{"formula": "Cu7Ni", "sg": "C2/m", "case": "(001) plane strained biaxially by +1.2%", "xc": "LDA", "density of states within about 0.2 eV of the Fermi level [states/eV per atom]": 0.359, "energy relative to the unstrained cell [meV/atom]": 3.585, "mean in-plane stress, positive in tension [GPa]": 4.356}
{"formula": "FeCo", "sg": "Pm-3m", "case": "+2% uniaxial deformation along [111], cell otherwise fixed", "experiment": "unstrained Fe0.5Co0.5 (B2, Pm-3m): ordered moment = 3 μB (for Fe, ordered alloy, approximate value, polarised neutron diffraction)", "xc": "PBEsol", "density of states within about 0.2 eV of the Fermi level [states/eV per atom]": 0.746, "spin polarisation near the Fermi level [%]": -63.10, "largest spin moment on one atom [μB]": 2.717, "energy relative to the unstrained cell [meV/atom]": 4.885, "uniaxial stress, positive in tension [GPa]": 7.374}
{"formula": "C5Si3", "sg": "P3m1", "case": "under an applied pressure of 2 GPa", "xc": "PBE", "density of states within about 0.2 eV of the Fermi level [states/eV per atom]": 0.197}
{"formula": "rock-salt ZrC", "sg": "Fm-3m", "case": "at 20 GPa", "xc": "SCAN", "density of states within about 0.2 eV of the Fermi level [states/eV per atom]": 0.132, "Drude plasma energy (mean over directions) [eV]": 3.307, "resistivity times mean free path, ρλ (mean over directions) [10⁻¹⁶ Ω m²]": 31.36}